1. zinc tellurite in Pnma, orthorhombic: DFT-r2SCAN crystallographic density Dx 6.54 g cm⁻³, decomposition energy (negative if stable) 65 meV/atom, crystal binding energy relative to isolated atoms 3.71 eV atom⁻¹; vs measured: ZnTeO3 (Pbca): density 5.31 g/cm³ (experimental, not X-ray density)
2. AgMgGaSe3 in Cm, monoclinic: HSEsol, of the electrons alone, at long wavelengths double refraction 0.040, refractive index 2.450
3. Nd2Zn6Ge3 in P-62m, (10-10) surface: DFT-r2SCAN WF 3.5 eV
4. Ba4PbBi2SbO12 in R-3, rhombohedral: DFT-r2SCAN net spin moment 0.0 μ_B/atom
5. Na5As3 in P4/mmm, tetragonal: DFT-r2SCAN lowest principal plasma energy 0.35 eV, plasma frequency anisotropy ωp,mid/ωp,max along the principal axes 1, flat-surface absorptance averaged over the solar spectrum 37 %, visible light transmittance of a film 10 nm thick 76 %, localised surface plasmon Q factor (−ε1/ε2) for 555 nm light 0.10, power reflection coefficient at 555 nm 63 %
6. MgZrH4 in P4/mmm, tetragonal: DFT-r2SCAN mean atomic volume 9 A^3/atom
7. Na2SbBr5 in P-1, triclinic: a fit to the RPA's screening (on r2SCAN's bands) inverse range of the dielectric screening 1.12 Å⁻¹
8. Sc3HfN4 in Pm-3m, wavelength: 633, thickness: 10: DFT-r2SCAN lowest principal plasma energy 5.08 eV, plasma frequency anisotropy ωp,mid/ωp,max along the principal axes 1, energy width ΔE of the transparent range above the lowest plasmon resonance 0.73 eV, power reflection coefficient at 633 nm 2 %, localised surface plasmon Q factor (−ε1/ε2) for 633 nm light 0.00, lightness index L* 35
9. V2CSb in P6_3/mmc, hexagonal: DFT-r2SCAN net spin moment 0.0 μ_B/atom
10. Ag2Ga2TeS3 in C2, monoclinic: DFT-r2SCAN κph ∥ c (300 K, BTE, r2SCAN) 0.72 W/(m K)
11. Mg4Pt7Ga6 in Im-3m, cubic: DFT-r2SCAN mean atomic volume 16 A^3/atom
12. CuPdTe2I in Pnma, orthorhombic: DFT-r2SCAN net spin moment 0.0 μ_B/atom
13. YMg3Hf12C4N12 in Im-3m, cubic: DFT-r2SCAN minimum over directions of the r2SCAN phonon-limited resistivity ρ at 300 K 17.84 micro-ohm cm, resistivity anisotropy ρ_max/ρ_min (r2SCAN) 1.00, phonon contribution to the resistivity at 77 K (Ziman formula, r2SCAN meta-GGA) 1.74 micro-ohm cm, phonon-limited temperature coefficient of resistivity α (r2SCAN, 300 K) 0.469 % per K, r2SCAN Drude scattering time τ at 300 K 11.1 fs, Drude plasma frequency calculated with r2SCAN 4.96 eV
14. V2MoO8 in Cmm2, orthorhombic: HSE06, on the structure from r2SCAN+rVV10 ion-clamped dielectric constant from the HSE06 hybrid functional 5.22
15. RuN3F2 in C2/m: r2SCAN+rVV10 ΔEf -0.8 eV atom⁻¹
16. barium iron arsenide in I4/mmm, tetragonal: DFT-r2SCAN net spin moment 0.0 μ_B/atom
17. Li6CuV2O6F3 in P-1, triclinic: r2SCAN+U shear modulus 65 GPa, modulus of elasticity 161 GPa
18. Ge2TeCl3 in P3m1: r2SCAN+rVV10, for the best-conducting or the mean polarisation (remark: above a zero of ε1 at 0.69 eV that is too damped to count) energy of the lowest-lying plasmon mode for the most conducting or the mean polarization 8.80 eV
19. NaWN2 in R-3m, rhombohedral: r2SCAN, from the optical spectrum ħω_p (Drude) 4.91 eV
20. Li2BC5 in Cmcm, orthorhombic: DFT-r2SCAN shear modulus 139 GPa, modulus of elasticity 330 GPa
21. TlGa3O6 in Cm, monoclinic, (0 1 0) facet: DFT-r2SCAN specific surface energy 1.1 J/m^2
22. Be3PdTe4 in P-4m2, temperature: 300: Boltzmann equation in r2SCAN+rVV10 average lattice thermal conductivity at 300 K from the Boltzmann transport equation with r2SCAN 19.75 W/(m K), lattice thermal conductivity along the least conductive direction at 300 K (dispersion-corrected r2SCAN) 5.86 W/(m K), κL,max/κL,min (r2SCAN+vdW, 300 K) 4.6, off-diagonal fraction κOD/κL at 300 K (BTE, r2SCAN) 0.49 %
23. InSn in P4/mmm, tetragonal, (2 0 1) facet: r2SCAN+rVV10 specific surface energy 0.5 J/m^2
24. GdFeNi4 in Pmma, orthorhombic, (2 0 1) facet: DFT-r2SCAN specific surface energy 2.0 J/m^2
25. chalcopyrite zinc tin nitride in I-42d, tetragonal, temperature: 300: DFT-HSE06 maximum directional lattice thermal conductivity κ_lat at T = 300 K (BTE with HSE06 force constants) 51.93 W/(m K), mean lattice contribution to the thermal conductivity at 300 K with all elements monoisotopic (Boltzmann equation, HSE06) 55.16 W/(m K), relative weight of the four-phonon channel in the scattering of phonons that carry heat, from HSE06-based Boltzmann transport at 300 K 4.7 %, κ-weighted median phonon MFP (HSE06, BTE, 300 K) 178.1 nm, κL along a at 300 K (HSE06, BTE) 45.02 W/(m K), lattice thermal conductivity along the b axis at 300 K from the Boltzmann transport equation with HSE06 45.02 W/(m K)
26. TiNb3Te3I5 in Cm, monoclinic: r2SCAN+rVV10 crystallographic density Dx 6.21 g cm⁻³, decomposition energy (negative if stable) 24 meV/atom, crystal binding energy relative to isolated atoms 4.03 eV atom⁻¹
27. tungsten(IV) oxide in P4_2/mnm, tetragonal: r2SCAN+U crystallographic density Dx 10.23 g cm⁻³, decomposition energy (negative if stable) -7 meV/atom, density of states at the Fermi energy 0.05 per eV per atom; vs measured: WO2 (monoclinic, P21/c): density 10.8 g/cm³ (298 K)
28. Ag6Cd3Sb4Se9S3 in R3, rhombohedral: r2SCANh ΔEf -0.4 eV atom⁻¹
29. (OF2)(SF6) in Cc, monoclinic: the Bethe-Salpeter equation for an X-ray absorption spectrum (on r2SCAN's bands) BSE-calculated cross-section σ at the first peak of the oxygen K-edge NEXAFS spectrum 10.42 Mb
30. BaSc3Te6 in C2/m, (131) surface: DFT-r2SCAN WF 5.4 eV
31. Nb5C4O2 in P-3m1, trigonal: DFT-r2SCAN ΔEf -1.2 eV atom⁻¹
32. Na3(CN2)(N3) in Pm-3m, (110) surface: DFT-r2SCAN (remark: may be polar) specific surface energy 0.7 J/m^2